Computed values

- a-Al2O3 with a surface OH coverage of 7.2 per nm², reaction O-H* + AlMe2(OiPr) → O-AlMe(OiPr)* + CH4 (AlMe2(OiPr) = isopropoxodimethylaluminium) at a full inhibitor layer of aniline (bound by aniline + OH* → C6H6N* + H2O; 4.5 per nm²), less one molecule per cell,, 1.11 nm² cell: ωB97M-V//r2SCAN+rVV10 (remark: not checked against measurements; one patch of a glass that a learned potential made; other bonds change too; the slab has a lower form) E(adsorbed products) − E(separated reactants) -1.59 eV, ΔE, separated reactants → separated products -2.74 eV
- otherwise H-covered Si(001)-2×1, reaction Si2H5* + H* → SiH2* + SiH4(g) (elimination from an adsorbed fragment; the group's SiH3 leaves with the other site's H) at neighbouring atoms of two dimers in one row (Ge-Si2H5 and Ge-H), 2.36 nm² cell: HSE06-D3(BJ)//r2SCAN+rVV10 with a ωB97M-V cluster correction (remark: not checked against measurements) net reaction energy to the desorbed, separated products 1.09 eV, reaction energy ΔE before by-product desorption, products adsorbed 0.78 eV, energy needed to release the adsorbed product into the gas phase 0.31 eV
- fragmentation of adsorbed AlH(CH3)2Cl into AlH(CH3)Cl and CH3 adspecies on Al-terminated RuAl(100): rev-vdW-DF2 (remark: this method puts whole depositions too far uphill) ΔE_r (each adsorbed species calculated separately) -0.05 eV
- amorphous Si2N2O with 1.7 NH2, 3.4 OH and 3.4 NH per nm², reaction O-H* + HfCl4 → O-HfCl3* + HCl at a full inhibitor layer of (dimethylamino)trimethylsilane (bound by SiMe3(NMe2) + H* → SiC3H9* + C2H7N; 2.5 per nm²), 1.18 nm² cell: rev-vdW-DF2//r2SCAN+rVV10 (remark: not checked against measurements; its edge-sharing tetrahedra may be unusually reactive; one patch of a glass that a learned potential made; the slab has a lower form) ΔE, separated reactants → separated products 1.24 eV
- the reaction Mo(cyclo[C(CHCH3)CHCHCHCHCH])* → Mo* + cyclo[C(CHCH3)CHCHCHCHCH]* on Mo(321): rev-vdW-DF2 (remark: this method puts whole depositions too far uphill) ΔE_r (each adsorbed species calculated separately) -0.19 eV
- adsorbed Ta(C2H5)Br4 + adsorbed H → adsorbed TaBr4 + adsorbed C2H6 on Al-terminated Al3Ta(110): RPBE//rev-vdW-DF2 (remark: this method puts whole depositions too far uphill) ΔE_r (each adsorbed species calculated separately) -1.82 eV
- elementary step cyclo[C(CH2CH3)(O)CHCCHCH]* + O* -> cyclo[C(CH2CH3)(O)CCCHCH]* + OH* on the Rh(211) surface: RPBE//rev-vdW-DF2 (remark: not checked against measurements) ΔE_r (each adsorbed species calculated separately) -0.33 eV
- pristine Ru(0001), reaction RuCp2 → C10H9Ru* + H* (by C-H scission; RuCp2 = bis(cyclopentadienyl)ruthenium) at a full inhibitor layer of butanethiol (bound by BuSH → C4H9S* + ½ H2; 5.7 per nm²), less one molecule per cell,, 1.57 nm² cell: rev-vdW-DF2//r2SCAN+rVV10 (remark: not checked against measurements) E(adsorbed products) − E(separated reactants) 0.55 eV
- splitting of chemisorbed CH2CHCH into adsorbed CHCHCH and a hydrogen adatom on Si-terminated C54-type TiSi2(111): RPBE//rev-vdW-DF2 (remark: not checked against measurements) ΔE_r (each adsorbed species calculated separately) 0.06 eV
- Cl-transfer step from adsorbed IrCl(CO)3 to the Ir(111) surface, IrCl(CO)3* → Ir(CO)3* + Cl*: RPBE//rev-vdW-DF2 (remark: this method puts whole depositions too far uphill) ΔE_r (each adsorbed species calculated separately) -0.35 eV
- amorphous HfO2 with 6.7 OH per nm², reaction [C4H9S]* + HfI4 → I* + [C4H9S]HfI3 at a full inhibitor layer of butanethiol (bound by BuSH + OH* → C4H9S* + H2O; 3.3 per nm²), less one molecule per cell,, 1.19 nm² cell: rev-vdW-DF2//r2SCAN+rVV10 (remark: not checked against measurements; in the adsorbed product the ligand only bridges to the surface; one patch of a glass that a learned potential made) E(adsorbed products) − E(separated reactants) -1.21 eV
- the reaction Hf(NH)Cl4* → Hf(NH)Cl3* + Cl* on Hf/N-terminated HfN(100): rev-vdW-DF2 (remark: this method puts whole depositions too far uphill; the program warned about an electronic state) ΔE_r (each adsorbed species calculated separately) -0.47 eV
- pristine W(110), reaction Mo(cht)(CO)3 → Mo(cht)(CO)2* + CO* (Mo(cht)(CO)3 = tricarbonyl(cycloheptatriene)molybdenum) at a full inhibitor layer of 3-hexyne (bound by hexyne → C6H9* + ½ H2; 3.4 per nm²), less one molecule per cell,, 1.48 nm² cell: r2SCAN+rVV10 (remark: not checked against measurements; a spectator ligand has slipped on or left its metal) E(adsorbed products) − E(separated reactants) -2.94 eV
- reaction Mo(N(CH3)2)(NH3)* → Mo(N(CH3)2)* + NH3* on Mo/N-terminated β-Mo2N(001): r2SCAN+rVV10//rev-vdW-DF2 (remark: this method puts whole depositions too far uphill; the program warned about an electronic state) ΔE_r (each adsorbed species calculated separately) 0.10 eV
- the reaction SiF3I* → SiF3* + I* on Si-terminated tetragonal MoSi2(112): rev-vdW-DF2 (remark: not checked against measurements) ΔE_r (each adsorbed species calculated separately) -1.41 eV
- dissociation of adsorbed Al(CH3CH(CH2)CH3)2 into adsorbed Al(CH3CH(CH2)CH3) and CH3CH(CH2)CH3 on Al/Ni-terminated NiAl(110): optB88-vdW//rev-vdW-DF2 (remark: this method puts whole depositions too far uphill) ΔE_r (each adsorbed species calculated separately) 0.46 eV
- α-cristobalite SiO2(101) with 4.9 single silanols per nm², reaction O-Hf(NEtMe)3* + O → O-HfO(NEtMe)2* + NEtMe (ligand's substitution by a radical; following O-H* + Hf(NEtMe)4 → O-Hf(NEtMe)3* + HNEtMe; the grafted Hf is bonded to one O and one OH of the surface), 1.63 nm² cell: r2SCAN+rVV10 (remark: not checked against measurements) energy of reaction between isolated reactants and isolated products -2.52 eV, reaction energy from separated reactants to separated products, best site found -2.58 eV
- the reaction Al(CH3CH(CH2)CH3)3Cl* + TiCpCl2* → Al(CH3CH(CH2)CH3)2Cl* + Ti(CH3CH(CH2)CH3)CpCl2* on Al-terminated Al3Ti(110): RPBE//rev-vdW-DF2 (remark: this method puts whole depositions too far uphill) ΔE_r (each adsorbed species calculated separately) 1.07 eV
- H-transfer step from adsorbed C2H5 to the Cu(111) surface, C2H5* → C2H4* + H*: r2SCAN+rVV10//rev-vdW-DF2 (remark: not checked against measurements) ΔE_r (each adsorbed species calculated separately) 0.03 eV
- the reaction Si2H6* + F* → SiH3SiH2* + HF* on Si-terminated NbSi2(10-12): r2SCAN+rVV10//rev-vdW-DF2 (remark: not checked against measurements) ΔE_r (each adsorbed species calculated separately) 0.51 eV
- surface dissociation step CH3CNHCH2* + * → CH3CNCH2* + H* on Ni/Si-terminated NiSi(111): rev-vdW-DF2 (remark: not checked against measurements) ΔE_r (each adsorbed species calculated separately) -0.41 eV
- amorphous Si3N4, reaction Si-N + H2S → Si-SH + H-N of one molecule with one Si-N bond, at one 1.78 Å bond picked for a low transition state, with the attacked Si bonded to 4 N, and the leaving N to 3 Si at angles of 108° and 112° to the bond: r2SCAN+rVV10 (remark: this method missed its lab check on reaction energies; a learned potential made the glass; other bonds change too; the molecule splits at another bond first; the attacked bond doesn't fully break) E(product) − E(empty glass) − E(free molecule) 2.35 eV
- elementary step NH2N* → NHN* + H* on the N-terminated (10-11) surface of ε-phase TaN: RPBE//rev-vdW-DF2 (remark: not checked against measurements) ΔE_r (each adsorbed species calculated separately) -0.90 eV
- B2(a) → 2 B(a), IrAl(110), Al/Ir termination: r2SCAN+rVV10//rev-vdW-DF2 (remark: not checked against measurements) ΔE_r (each adsorbed species calculated separately) -0.95 eV
- disordered RuO2 layer on Ru(0001), with 3.8 OH per nm² (a model of ruthenium's native oxide), reaction Ru(tmm)(CO)3 → Ru(tmm)(CO)2* + CO (Ru(tmm)(CO)3 = tricarbonyl(trimethylenemethane)ruthenium), 1.57 nm² cell: rev-vdW-DF2//r2SCAN+rVV10 (remark: not checked against measurements; its electronic state is in doubt; one patch of a glass that a learned potential made; other bonds change too) ΔE, separated reactants → separated products 0.71 eV
- CH2NCH2* -> CH2NCH* + H* on δ-Ni2Si(100) with Ni termination, in the b < a < c setting: rev-vdW-DF2 (remark: not checked against measurements) ΔE_r (each adsorbed species calculated separately) 0.42 eV
- reaction SiCH3* → CH3* + Si* on Si-terminated IrSi(011) (axes b < a < c): rev-vdW-DF2 (remark: not checked against measurements) ΔE_r (each adsorbed species calculated separately) -0.09 eV
- reaction Al(acac)(CH3)* → Al(acac)* + CH3* on Al-terminated θ-CuAl2(001) precovered with 10.9 O per nm², 1.46 nm² cell, acac: acetylacetonate: RPBE//rev-vdW-DF2 (remark: this method puts whole depositions too far uphill; the surface itself rearranges; the layer rearranges into a lower form than its reference; an adsorbed state may be short-lived; the layer has a lower arrangement that the search missed; may include a further rebuilding of the surface) ΔE_r (each adsorbed species calculated separately) -0.38 eV
- elementary step CH3C(CH2)(CH3)N* + * → CH3C(CH2)CH3* + N* on TaSi2(10-12) with Si termination: rev-vdW-DF2 (remark: not checked against measurements; the surface itself rearranges) ΔE_r (each adsorbed species calculated separately) 0.27 eV
- bare Co(0001), reaction Mo(MeCp)(CO)2(NO) → Mo(MeCp)(CO)2* + NO* (Mo(MeCp)(CO)2(NO) = dicarbonyl(methylcyclopentadienyl)(nitrosyl)molybdenum), 0.84 nm² cell: rev-vdW-DF2//r2SCAN+rVV10 (remark: not checked against measurements; other bonds change too) E(adsorbed products) − E(separated reactants) -3.26 eV
- elementary step CH2CH* → C2H2* + H* on the Si-terminated (210) surface of TiSi (cell with b < c < a): rev-vdW-DF2 (remark: not checked against measurements) ΔE_r (each adsorbed species calculated separately) 0.01 eV
- breakdown of Sc(C2H5)Cl2 already adsorbed on Al/Sc-terminated Al3Sc(111) into ScCl2* and C2H5*: rev-vdW-DF2 (remark: this method puts whole depositions too far uphill) ΔE_r (each adsorbed species calculated separately) 0.06 eV